PbSnSi4C5Ge [Cm, #8] was studied in DFT (PBEsol), where its E_form equals 0.42 eV/atom.
Within DFT (PBEsol), AlAsN2O [Cc, #9] is found to have an E_form of -0.88 eV/atom.